Calculations on AgInPCl in P3m1 with PET-OMAD-S+D3(BJ) (machine-learned potential) yield a G_VRH of 16.71 GPa, an E_Hill of 45.41 GPa, a C11 of 81.91 GPa, a C12 of 43.04 GPa, a C13 of 37.97 GPa and a C33 of 80.45 GPa.

With GGA-PBE, we obtain for Li6Hf2O7 in C2/c (+2.4% uniaxial strain along [100]) an effective mass of electrons of 0.85 mₑ.

Calculations on MgRh₆P₄ in P6̄m2 (under biaxial strain of +2% in the (0001) plane) with r²SCAN (remark: doubtful) yield a ΔE vs. the undeformed cell of 9.550 meV per atom.

Calculations on Sn₂SeTe in Cm (+1.5% uniaxial strain parallel to [001]) with GGA-PBEsol yield a cell volume per atom of 28.8 A^3/atom.

With PET-OMAD-S (machine-learned potential), we obtain for W₂MoO₉ in Cmmm a wavenumber of the lowest-lying optical phonon at the Brillouin zone centre (negative if imaginary) of -305.9 cm^-1.

With r²SCAN, we obtain for Nb₂TiWO₈ in Cm (+1.5% uniaxial strain parallel to [001]) a cell length a of 12.72 Å, a cell length b of 3.913 Å, a cell parameter along the c axis of 6.474 Å, a D_calc of 5.917 g/cm3, an average nearest-neighbor distance of 1.909 Å and a shortest Ti nearest-neighbour distance of 1.942 Å.

With GGA-PBEsol, we obtain for Li₂TaAsO₆ in R3̄ a B0 of 172 GPa.

With revPBE, we obtain for ScGeSbTe4 in Cccm a cell volume per atom of 32.3 A^3/atom.

With BLYP, we obtain for W₄Mo in C2/m a cell volume per atom of 16.6 A^3/atom.

Calculations on SnSi₂O₆ in C222 with GGA-PBEsol (remark: doubtful) yield a theoretical E_gap of 3.30 eV.

With MS2, we obtain for TeMoN₃F₃ in Cm (remark: doubtful: it includes the strain energy of another functional's geometry) a heat of formation of -0.69 eV/atom.

With GGA-PBE, we obtain for Sc₃GaN₄ in P4/mmm a cell volume per atom of 11.1 A^3/atom.

With GGA-PBE, we obtain for HfNbO₄ in R3̄m a cell length a of 3.562 Å, a cell parameter along the c axis of 17.61 Å, a D_calc of 8.634 g/cm3, an average nearest-neighbor distance of 2.180 Å and a minimum nearest-neighbour distance for Nb of 2.176 Å.

Calculations on HgZn₂Se₃ in Immm with GGA-PBEsol yield a cell volume per atom of 19.9 A^3/atom.

Calculations on GeSiO₄ in P1 (C2 site ordering, fraction of unlike pairs = 25%) with GGA-PBE yield a cell volume per atom of 16.3 A^3/atom.

With rigid-ion Morse (force field), we obtain for Cu₂O in Pn3̄m (under biaxial strain of +2.4% in the (111) plane) a wavenumber of the lowest-lying optical phonon at the Brillouin zone centre (negative if imaginary) of 23.47 cm^-1.

Calculations on a sheet of TiSe2 with r²SCAN (remark: doubtful) yield an E_vac − EF of 5.42 eV.

Calculations on PtPdSi in P3m1 with GGA-PBE yield a heat of formation of -0.63 eV/atom.

With SevenNet-0 (machine-learned potential), we obtain for CoPt3Ni4Si8 in Cm (remark: without LO-TO splitting) a maximum zone-center phonon frequency (no LO-TO splitting) of 367 cm^-1.

Calculations on Y3In5N8 in Cmm2 (-2.4% biaxial strain in the (001) plane) with LDA (remark: doubtful) yield a direction-averaged hole mass mh (harmonic mean) of 0.599 mₑ.

Calculations on a sheet of WMo2S6 (+1.2% biaxial strain in its plane) with GFN1-xTB (tight binding) yield an effective mass of electrons of 0.46 mₑ.

With PBE+D3(BJ), we obtain for Ge2N2O in Cmc21 a theoretical E_gap of 2.63 eV.

With r²SCAN, we obtain for ZrNi₆Si₆ in P6/mmm a cell length a of 4.914 Å, a cell parameter along the c axis of 7.524 Å, a D_calc of 6.458 g/cm3, an average nearest-neighbor distance of 2.368 Å, a shortest Zr nearest-neighbour distance of 2.593 Å and a d_max from Zr to its first coordination shell of 3.100 Å.

With SevenNet-0 (machine-learned potential), we obtain for Ga₄AlP₅ in Cm a heat of formation of -0.47 eV/atom.